First-principles data

r²SCAN+D3(BJ) gives SbSeS (Cm, no. 8) an average distance between each Se atom and its closest neighbour of 2.405 angstrom and an average distance between each S atom and its closest neighbour of 2.346 angstrom.

r²SCAN predicts that Na2PbGeTeSe3 (Cm) has an average distance between each Se atom and its closest neighbour of 2.361 angstrom and an average distance between each Te atom and its closest neighbour of 2.633 angstrom.

r²SCAN predicts that Na₂Hg₂TeSe (C2/m, no. 12) has an average distance between each Se atom and its closest neighbour of 2.528 angstrom and an average distance between each Te atom and its closest neighbour of 2.677 angstrom.

HSE06 predicts that La₂Al₂Se₃S (Cm, no. 8) has an average distance between each Se atom and its closest neighbour of 2.491 angstrom and an average distance between each S atom and its closest neighbour of 2.416 angstrom.

rVV10 gives Sb₃GaSeS₃Te₂ (Cm, no. 8) an average distance between each Se atom and its closest neighbour of 2.547 angstrom and an average distance between each S atom and its closest neighbour of 2.470 angstrom.

r²SCAN gives Na₃TaSe₂S₂ (Fmm2, no. 42) an average distance between each Se atom and its closest neighbour of 2.402 angstrom.

r²SCAN+D3(BJ) predicts that ordered Zr₀.₅Ti₀.₅Se₃ (Pm, no. 6) has an average distance between each Se atom and its closest neighbour of 2.441 angstrom.

r²SCAN+D3(BJ) predicts that Zr₂TeSe₃Cl₄ (Cm, no. 8) has an average distance between each Se atom and its closest neighbour of 2.389 angstrom and an average distance between each Te atom and its closest neighbour of 2.503 angstrom.

PBEsol gives Sn3As2Se5S (P1) an average distance between each Se atom and its closest neighbour of 2.449 angstrom.

HSE06+D3 gives ZnPSe2S (P-1) an average distance between each Se atom and its closest neighbour of 2.184 angstrom.

r²SCAN gives Rb3TaTeSePo2 (Cm) an average distance between each Se atom and its closest neighbour of 2.366 angstrom and an average distance between each Te atom and its closest neighbour of 2.621 angstrom.

PBEsol gives FrRbSe₃S (Cm, no. 8) an average distance between each Se atom and its closest neighbour of 2.304 angstrom and an average distance between each S atom and its closest neighbour of 2.208 angstrom.

HSE06+D3 predicts that YHTeSe (Pm, no. 6) has an average distance between each Se atom and its closest neighbour of 2.191 angstrom and an average distance between each Te atom and its closest neighbour of 2.300 angstrom.

r²SCAN+D3(BJ) predicts that Hf2Te5Se (Pm) has an average distance between each Se atom and its closest neighbour of 2.607 angstrom and an average distance between each Te atom and its closest neighbour of 2.815 angstrom.

r²SCAN gives Cs2NaTaTe3Se (Cm) an average distance between each Se atom and its closest neighbour of 2.383 angstrom and an average distance between each Te atom and its closest neighbour of 2.633 angstrom.

r²SCAN predicts that Ag4SiGeSe2S4 (Cm) has an average distance between each Se atom and its closest neighbour of 2.397 angstrom and an average distance between each S atom and its closest neighbour of 2.131 angstrom.